| compound | space group | functional | calculated widest band gap in the vicinity of the Fermi level [eV] | calculated ε(lowest unoccupied) − ε(highest occupied) [eV] |
|---|---|---|---|---|
| triclinic ordered Bi$_{2}$S$_{0.5}$Te$_{2.5}$ | P1 | r2SCAN-L | 0.573 | 0.573 |